Computed values

Calculations on triclinic AuO6Tm3 [P-1, #2] with DFT (r2SCAN) yield an electric field gradient (EFG) Vzz at gold nuclei of 11.9 ×10²¹ V/m², an Au-site field-gradient asymmetry parameter of 0.60, an absolute value of the nuclear quadrupole coupling constant of gold of 157 MHz and a highest-frequency Au NQR line of 83.2 MHz. Calculations on orthorhombic PtRu3Y4 [Pmmm, #47] with DFT (r2SCAN) yield an electric field gradient (EFG) Vzz at platinum nuclei of 18.1 ×10²¹ V/m² and a Pt-site field-gradient asymmetry parameter of 0.03. With r2SCAN+rVV10, we obtain for RaHgO2 [R-3m] an electric field gradient (EFG) Vzz at mercury nuclei of -78.6 ×10²¹ V/m², a Hg-site field-gradient asymmetry parameter of 0.00, an absolute value of the nuclear quadrupole coupling constant of mercury of 736 MHz and a highest-frequency Hg NQR line of 368 MHz. Calculations on monoclinic Co6IrNi3 [P21/m, #11] with DFT (r2SCAN) yield an electric field gradient (EFG) Vzz at iridium nuclei of 2.32 ×10²¹ V/m², an Ir-site field-gradient asymmetry parameter of 0.14, an absolute value of the nuclear quadrupole coupling constant of iridium of 45.8 MHz and a highest-frequency Ir NQR line of 23.0 MHz. With DFT (r2SCAN), we obtain for monoclinic ORh2Y6 [P21/c, #14] an electric field gradient (EFG) Vzz at rhodium nuclei of 10.8 ×10²¹ V/m², a Rh-site field-gradient asymmetry parameter of 0.35, an electric field gradient (EFG) Vzz at oxygen nuclei of -1.06 ×10²¹ V/m², an O-site field-gradient asymmetry parameter of 0.76, an absolute value of the nuclear quadrupole coupling constant of oxygen of 0.657 MHz and a highest-frequency O NQR line of 0.181 MHz. Calculations on tetragonal BaLa2Sb2 [P4/mbm, #127] with r2SCAN+rVV10 yield an electric field gradient (EFG) Vzz at barium nuclei of 14.7 ×10²¹ V/m², a Ba-site field-gradient asymmetry parameter of 0.00, an absolute value of the nuclear quadrupole coupling constant of barium of 83.9 MHz, a highest-frequency Ba NQR line of 41.9 MHz, an electric field gradient (EFG) Vzz at lanthanum nuclei of 9.89 ×10²¹ V/m² and a La-site field-gradient asymmetry parameter of 0.80. Calculations on monoclinic CaIrSnZn [C2/m, #12] with DFT (r2SCAN) yield an electric field gradient (EFG) Vzz at iridium nuclei of 7.59 ×10²¹ V/m² and an Ir-site field-gradient asymmetry parameter of 0.69. With DFT (r2SCAN), we obtain for orthorhombic AuNb6Pd [Cmmm, #65] an electric field gradient (EFG) Vzz at gold nuclei of 5.31 ×10²¹ V/m² and an Au-site field-gradient asymmetry parameter of 0.47.